Calculated properties

LiMo2O4 (Imma) was studied in r2SCAN+U with independent particles and r2SCAN+U's gap, where absorption reaches 1 per μm (remark: by direct transitions alone, 0.08 eV above the indirect gap), where its absorption onset (α = 1 μm⁻¹) equals 1.54 eV.
SrV2O5 (Pmmn, no. 59) was studied in r2SCAN+U with independent particles and r2SCAN+U's gap, where absorption reaches 1 per μm (remark: by direct transitions alone, 0.09 eV above the indirect gap), where its absorption onset (α = 1 μm⁻¹) equals 1.77 eV.
AgPS (Pnma) was studied in r2SCAN with independent particles and HSE06's gap, where absorption reaches 1 per μm (remark: by direct transitions alone, 0.29 eV above the indirect gap), where its absorption onset (α = 1 μm⁻¹) equals 1.15 eV.
Sb2Te3 (C2/m, no. 12) was studied in r2SCAN+D4 with independent particles and HSE06's gap, where absorption reaches 1 per μm (remark: by direct transitions alone, 0.15 eV above the indirect gap), where its absorption onset (α = 1 μm⁻¹) equals 0.76 eV.
SnGeO4 (Cmmm, no. 65) was studied in r2SCAN with independent particles and HSE06's gap, where absorption reaches 1 per μm (remark: 0.82 eV above the gap), where its absorption onset (α = 1 μm⁻¹) equals 3.79 eV.
Within r2SCAN+rVV10 with independent particles and HSE06's gap, where absorption reaches 1 per μm, SiTeS (C2/m) (remark: by direct transitions alone, 0.50 eV above the indirect gap) is found to have an absorption onset (α = 1 μm⁻¹) of 2.37 eV.
Na4CdP2 (R-3m, no. 166) was studied in r2SCAN with independent particles and HSE06's gap, where absorption reaches 1 per μm (remark: by direct transitions alone, 0.52 eV above the indirect gap), where its absorption onset (α = 1 μm⁻¹) equals 1.94 eV.
Within r2SCAN with independent particles and HSE06's gap, where absorption reaches 1 per μm, Nd2CdO2Se2 (P42/nmc, no. 137) is found to have an absorption onset (α = 1 μm⁻¹) of 3.07 eV.
Mg8V5O16 (Cm) was studied in r2SCAN+U with independent particles and r2SCAN+U's gap, where absorption reaches 1 per μm (remark: by direct transitions alone, 0.07 eV above the indirect gap), where its absorption onset (α = 1 μm⁻¹) equals 0.47 eV.
La2PtO4 (Cmce) (gap: HSE06, wavelength: 193, thickness: 500) was studied in r2SCAN with independent particles and HSE06's gap, where absorption reaches 1 per μm (remark: 0.70 eV above the gap), where its absorption onset (α = 1 μm⁻¹) equals 2.65 eV.
Within an independent-particle absorption spectrum (r2SCAN, shifted to G0W0's gap), InGa3N4 (Pmn21, no. 31) is found to have an absorption onset (α = 1 μm⁻¹) of 2.56 eV, a computed absorption onset offset E_onset − E_g of 0.04 eV, a birefringence value (Δn) at λ = 589 nm of 0.029 and a RI at 589 nm of 2.41.
Within r2SCAN with independent particles and HSE06's gap, where absorption reaches 1 per μm, K3GaF6 (Fm-3m, no. 225) (remark: 0.44 eV above the gap) is found to have an absorption onset (α = 1 μm⁻¹) of 8.74 eV.
InSe2 (C2/m, no. 12) was studied in r2SCAN with independent particles and HSE06's gap, where absorption reaches 1 per μm (remark: by direct transitions alone, 0.82 eV above the indirect gap), where its absorption onset (α = 1 μm⁻¹) equals 1.68 eV.
Within an independent-particle absorption spectrum (r2SCAN, shifted to G0W0's gap), Mg3Te2Se (R-3m, no. 166) (remark: by direct transitions alone, 0.84 eV above the indirect gap) is found to have an absorption onset (α = 1 μm⁻¹) of 3.33 eV.
YVO3 (Pnma) (gap: own, wavelength: 1280, thickness: 30) was studied in r2SCAN with independent particles and r2SCAN's gap, where absorption reaches 1 per μm (remark: by direct transitions alone, 0.11 eV above the indirect gap), where its absorption onset (α = 1 μm⁻¹) equals 0.37 eV.
LiTaTeO6 (R3) was studied in r2SCAN+rVV10 with independent particles and HSE06's gap, where absorption reaches 1 per μm (remark: by direct transitions alone, 0.39 eV above the indirect gap), where its absorption onset (α = 1 μm⁻¹) equals 4.74 eV.
Within r2SCAN+U+rVV10 with independent particles and r2SCAN+U+rVV10's gap, where absorption reaches 1 per μm, Cs2KMoBr6 (Fm-3m, no. 225) (remark: 0.78 eV above the gap) is found to have an absorption onset (α = 1 μm⁻¹) of 4.08 eV.
Within r2SCAN with independent particles and HSE06's gap, where absorption reaches 1 per μm, ZrVO4 (P2/c, no. 13) (remark: by direct transitions alone, 0.10 eV above the indirect gap) is found to have an absorption onset (α = 1 μm⁻¹) of 3.02 eV.
Within r2SCAN with independent particles and G0W0's gap, where absorption reaches 1 per μm, Mg3HgTe4 (I-42m) is found to have an absorption onset (α = 1 μm⁻¹) of 2.83 eV.
Bi2(SO4)3 (C2/c, no. 15) was studied in r2SCAN with independent particles and HSE06's gap, where absorption reaches 1 per μm (remark: by direct transitions alone, 0.05 eV above the indirect gap), where its absorption onset (α = 1 μm⁻¹) equals 6.06 eV.
Mg4Te3S (Pmm2, no. 25) was studied in r2SCAN+rVV10 with independent particles and HSE06's gap, where absorption reaches 1 per μm (remark: by direct transitions alone, 0.44 eV above the indirect gap), where its absorption onset (α = 1 μm⁻¹) equals 3.10 eV.
In3GaO6 (R-3, no. 148) was studied in r2SCAN+rVV10 with independent particles and HSE06's gap, where absorption reaches 1 per μm (remark: by direct transitions alone, 0.56 eV above the indirect gap), where its absorption onset (α = 1 μm⁻¹) equals 3.63 eV.
Ba3Ta2O8 (R-3m) (gap: HSE06, wavelength: 420, thickness: 500) was studied in r2SCAN with independent particles and HSE06's gap, where absorption reaches 1 per μm (remark: by direct transitions alone, 0.27 eV above the indirect gap), where its absorption onset (α = 1 μm⁻¹) equals 6.35 eV.
Within r2SCAN+U with independent particles and r2SCAN+U's gap, where absorption reaches 1 per μm, α-V2O5 (Pmmn, no. 59) (remark: by direct transitions alone, 0.42 eV above the indirect gap) is found to have an absorption onset (α = 1 μm⁻¹) of 2.73 eV.